First-principles data

[Pb(NO3)2(H2O)2]⁰(aq), roughly pentagonal pyramidal, singlet, ligand bound by 4 O; ligand, in any protonation state: nitrate by B3LYP-D4/C-PCM with no outer waters (remark: a structure keeps a stray imaginary mode) => shortest Pb–O(ligand) bond length 2.507 Å, longest bond length from Pb to the ligand's O 2.815 Å, shortest Pb–O(aqua) bond length 2.531 Å, d_max(Pb–OH2) 2.612 Å
a-HfO2 with an OH site density of 6.7 sites/nm², reaction Ru(tmm)(CO)3 → Ru(tmm)(CO)2* + CO (Ru(tmm)(CO)3 = tricarbonyl(trimethylenemethane)ruthenium) at a full inhibitor layer of butylphosphonic acid (bound by BuPO3H2 + OH* → PC4H10O3* + H2O; 3.3 per nm²), less one molecule per cell,, 1.19 nm² supercell by optB88-vdW//r²SCAN+rVV10 (remark: not checked against measurements; one patch of a glass that a learned potential made) => energy of the adsorbed products relative to the separated reactants 0.64 eV, ΔE_r for non-interacting reactants going to non-interacting products 0.80 eV